First-principles data

compound; case; method; remark; result
gas-phase reaction Pd(PMe3)4 → Pd(PMe3)3 + PMe3; -; r2SCAN-D4//PBE0-D3(BJ); not checked against measurements; bond dissociation enthalpy at 298 K 86.1 kJ/mol
gas-phase reaction W(tBu)F5 → WF5 + tBu; -; CCSD(T)//PBE0-D3(BJ); -; bond dissociation enthalpy at 298 K 181.0 kJ/mol
gas-phase reaction MnCp(CO)2(PF3) → MnCp(CO)2 + PF3; -; PBE0-D3(BJ); "this method missed its lab check; a ground state's spin is unsure"; "bond dissociation enthalpy at 298 K 188.9 kJ/mol; molar reaction entropy Δ_rS_m at 298 K and 1 bar 205 J/(mol K)"
the gas-phase reaction HfCl3I → HfCl3 + I; -; CCSD(T)//PBE0-D3(BJ); not checked against measurements; bond dissociation enthalpy at 298 K 355.6 kJ/mol
gas-phase reaction Cu(acac)(CNMe) → Cu(acac) + CNMe; CNMe: methyl isocyanide, acac: acetylacetonato; ωB97M-V//PBE0-D3(BJ); this method missed its lab check; "bond dissociation enthalpy at 298 K 158.8 kJ/mol; Gibbs free energy change of the reaction at 298 K and 1 bar 115 kJ/mol; Gibbs free energy change of the reaction at 500 K and 1 bar 83 kJ/mol; Gibbs free energy change of the reaction at 700 K and 1 bar 52 kJ/mol"
gas-phase reaction IrCp(CO)(N2) → IrCp(N2) + CO; -; r2SCAN-D4//PBE0-D3(BJ); not checked against measurements; bond dissociation enthalpy at 298 K 284.2 kJ/mol
gas-phase reaction SiCp(OMe)3 → SiCp(OMe)2 + OMe; -; ωB97M-V//PBE0-D3(BJ); not checked against measurements; "bond dissociation enthalpy at 298 K 509.7 kJ/mol; Gibbs free energy change of the reaction at 298 K and 1 bar 456 kJ/mol; Gibbs free energy change of the reaction at 500 K and 1 bar 417 kJ/mol; Gibbs free energy change of the reaction at 700 K and 1 bar 379 kJ/mol"
gas-phase reaction WI → W + I; -; CCSD(T)//PBE0-D3(BJ); a ground state's spin is unsure; bond dissociation enthalpy at 298 K 275.6 kJ/mol
gas-phase reaction SnCl3(OtBu) → SnCl2(OtBu) + Cl; -; ωB97M-V//PBE0-D3(BJ); -; "bond dissociation enthalpy at 298 K 355.3 kJ/mol; Gibbs free energy change of the reaction at 298 K and 1 bar 313 kJ/mol; Gibbs free energy change of the reaction at 500 K and 1 bar 284 kJ/mol; Gibbs free energy change of the reaction at 700 K and 1 bar 255 kJ/mol"
gas-phase reaction GeMe3(NMe2) → GeMe2(NMe2) + Me; -; PBE0-D3(BJ); -; "bond dissociation enthalpy at 298 K 311.4 kJ/mol; molar reaction entropy Δ_rS_m at 298 K and 1 bar 162 J/(mol K)"
gas-phase reaction PdBr → Pd + Br; -; r2SCAN-D4//PBE0-D3(BJ); not checked against measurements; bond dissociation enthalpy at 298 K 270.7 kJ/mol
gas-phase reaction AsCl2(NHMe) → AsCl2 + NHMe; -; r2SCAN-D4//PBE0-D3(BJ); not checked against measurements; bond dissociation enthalpy at 298 K 251.5 kJ/mol
gas-phase reaction HfF(NMe2)3 → Hf(NMe2)3 + F; -; ωB97M-V//PBE0-D3(BJ); not checked against measurements; "bond dissociation enthalpy at 298 K 685.0 kJ/mol; Gibbs free energy change of the reaction at 298 K and 1 bar 645 kJ/mol; Gibbs free energy change of the reaction at 500 K and 1 bar 616 kJ/mol; Gibbs free energy change of the reaction at 700 K and 1 bar 588 kJ/mol"
gas-phase reaction MoCl5(C2H4) → MoCl5 + C2H4; -; r2SCAN-D4//PBE0-D3(BJ); this method missed its lab check; bond dissociation enthalpy at 298 K 23.9 kJ/mol
gas-phase reaction HfCl3(OAc) → HfCl3 + OAc; -; ωB97M(2)//PBE0-D3(BJ); not checked against measurements; bond dissociation enthalpy at 298 K 550.5 kJ/mol
gas-phase reaction Mg(acac)2(thf) → Mg(acac)2 + THF; acac: acetylacetonato, thf: tetrahydrofuran; r2SCAN-D4//PBE0-D3(BJ); not checked against measurements; bond dissociation enthalpy at 298 K 54.5 kJ/mol
the gas-phase reaction MnCp(CO)2(PH3) → MnCp(CO)2 + PH3; -; ωB97M-V//PBE0-D3(BJ); "this method missed its lab check; unsure, as CCSD(T) disagrees; a ground state's spin is unsure"; "bond dissociation enthalpy at 298 K 135.3 kJ/mol; Gibbs free energy change of the reaction at 298 K and 1 bar 83 kJ/mol; Gibbs free energy change of the reaction at 500 K and 1 bar 47 kJ/mol; Gibbs free energy change of the reaction at 700 K and 1 bar 12 kJ/mol"
gas-phase reaction CrI3 → CrI2 + I; -; r2SCAN-D4//PBE0-D3(BJ); -; bond dissociation enthalpy at 298 K 183.8 kJ/mol
gas-phase reaction BiMe3 → BiMe2 + Me; -; CCSD(T)//PBE0-D3(BJ); not checked against measurements; bond dissociation enthalpy at 298 K 214.6 kJ/mol
gas-phase reaction HfBr(OMe)3 → Hf(OMe)3 + Br; -; PBE0-D3(BJ); not checked against measurements; "bond dissociation enthalpy at 298 K 446.5 kJ/mol; molar reaction entropy Δ_rS_m at 298 K and 1 bar 173 J/(mol K)"
gas-phase reaction La(dmae)3 → La(dmae)2 + dmae; dmae: 2-dimethylaminoethoxo; r2SCAN-D4//PBE0-D3(BJ); "not checked against measurements; the functionals disagree widely"; bond dissociation enthalpy at 298 K 469.4 kJ/mol
gas-phase reaction Ag(C5Me5) → Ag + C5Me5; -; PBE0-D3(BJ); not checked against measurements; "bond dissociation enthalpy at 298 K 101.8 kJ/mol; molar reaction entropy Δ_rS_m at 298 K and 1 bar 142 J/(mol K)"
gas-phase reaction AlF3(OH2) → AlF3 + H2O; -; PBE0-D3(BJ); this method missed its lab check; "bond dissociation enthalpy at 298 K 122.5 kJ/mol; molar reaction entropy Δ_rS_m at 298 K and 1 bar 125 J/(mol K)"
gas-phase reaction Cd(NEtMe)2 → Cd(NEtMe) + NEtMe; -; PBE0-D3(BJ); not checked against measurements; "bond dissociation enthalpy at 298 K 202.8 kJ/mol; molar reaction entropy Δ_rS_m at 298 K and 1 bar 201 J/(mol K)"